{"compound": "HfVSe₂Te₂", "system": "isolated sheet, uniaxially strained by +2% along a shortest lattice vector, transverse dimensions unchanged", "method": "PET-OMat-S (machine-learned potential)", "energy relative to the unstrained cell [meV/atom]": 2.323, "uniaxial stress, positive in tension [N/m]": 0.919}
{"compound": "cubic K₃PCl₆", "space_group": "Fm3̄m", "method": "hybrid DFT (HSE06)", "calculated band gap [eV]": 3.8}
{"compound": "trigonal GaAlP₂", "space_group": "P3m1", "method": "PBE+D3", "remark": "without LO-TO splitting", "highest zone-center phonon frequency [cm-1]": 434}
{"compound": "monoclinic WMo₃N₄", "space_group": "P2/m", "system": "(010) plane strained biaxially by -1.2%", "method": "r²SCAN+D3(BJ)-ATM", "density of states within about 0.2 eV of the Fermi level [states/eV per atom]": 0.416}
{"compound": "monoclinic HfPtS₄", "space_group": "P2/m", "system": "uniaxial strain ε = +2% along [100]", "method": "GW (G0W0@PBE)", "remark": "doubtful: the step to a band edge, which was taken from another method's bands, may not hold here", "calculated smallest direct gap [eV]": 1.695}
{"compound": "hexagonal titanium(IV) carbide", "space_group": "P6₃/mmc", "method": "DFT (PBEsol)", "density [g/cm³]": 4.206, "mean distance to the nearest neighbour [Å]": 2.069, "lattice constant a [Å]": 3.583, "lattice constant c [Å]": 4.252, "mean distance from the Ti site to its 4 nearest neighbours [Å]": 2.083, "lab value": "a = 3.06 Å (hexagonal martensite, deformation-induced martensite); TiC (Fm-3m): density = 4.9 g/cm³ (whisker)"}
{"compound": "tetragonal La₂CdS₄", "space_group": "I4̄2d", "method": "HSE03", "calculated smallest direct gap [eV]": 2.507, "lab value": "La2CdS4 (Th3P4 type, I-43d): optical gap = 2.6 eV (approximate, optical absorption)"}
{"compound": "T′-lanthanum copper oxide", "space_group": "I4/mmm", "system": "keeping the La₂PdO₄ lattice", "method": "DFT (PBEsol)", "remark": "doubtful", "density of states within about 0.2 eV of the Fermi level [states/eV per atom]": 0.142}
{"compound": "tetragonal WCrO₆", "space_group": "P4/mmm", "method": "MACE-MPA-0 (machine-learned potential)", "volume [Å³/atom]": 14}
{"compound": "trigonal Ag₂PbAsI", "space_group": "P3m1", "system": "(0001) plane strained biaxially by +0.75%", "method": "MACE-MPA-0 (machine-learned potential)", "remark": "without LO-TO splitting", "highest zone-center phonon frequency [cm-1]": 171}
{"compound": "ZrTiGe4O12", "space_group": "C2", "method": "rigid-ion Morse (force field)", "shear modulus (Hill average) [GPa]": 59.54, "Young's modulus (Hill average) [GPa]": 151.6, "Poisson's ratio (Hill average)": 0.273, "longitudinal speed of sound in a polycrystal [km/s]": 6.708, "transverse speed of sound in a polycrystal [km/s]": 3.747, "elastic Debye temperature [K]": 521.3}
{"compound": "monoclinic SnSi₃O₈", "space_group": "C2", "system": "+3% strain along [010], no Poisson relaxation", "method": "rigid-ion Morse (force field)", "energy relative to the unstrained cell [meV/atom]": 1.081, "uniaxial stress, positive in tension [GPa]": 0.763}